Simulation summary

With DFT-PBEsol, we obtain for Pb₃S₂Se [P2₁/m] (remark: doubtful: it relaxed to a cell whose proportions differ from the given one's by over 8%) a Debye temperature ΘD from the average sound velocity of 218.9 K.